DFT results

When the $\mathrm{Mg_{Al}}$–$\mathrm{Mg_{Al}}$ center in sapphire (aluminium oxide) (charge 0, spin 1, about Ci symmetry, nucleus: O with 2 Al at 1.84 to 1.96 Å and 2 Mg at 2.01 to 2.25 Å, with the most spin, mean of 2 alike) is calculated with r2SCAN on HSE06 geometries (remark: in a test radical the isotropic part was over 25% off the all-electron value), the ¹⁷O Fermi contact term is -37.2 MHz and the ¹⁷O dipolar hyperfine coupling T (A∥ = a$_{iso}$ + 2T) is -47.7 MHz.
When the $\mathrm{Mn_{Zr}}$ defect in monoclinic zirconium oxide (space group #14) (charge +1, spin 2, about C1 symmetry, nucleus: O with 1 Mn at 1.89 Å and 3 Zr at 2.19 to 2.32 Å, 1.89 Å from the atom with the most spin) is calculated with HSE06, the ¹⁷O Fermi contact term is 2.47 MHz, the ¹⁷O dipolar hyperfine coupling T (A∥ = a$_{iso}$ + 2T) is 3.27 MHz, the ¹⁷O quadrupole coupling constant is -4.80 MHz, the nuclear quadrupole coupling asymmetry η is 0.18, the spin density integrated over the atom's Voronoi cell is -0.026 electrons and the s-orbital spin population in the atom's PAW sphere is -0.002 electrons.